Calculated properties

1. Cu2 In1 O4 Sc1 (space group C2/m, no. 12): WC theoretical minimum vertical band gap 1.234 eV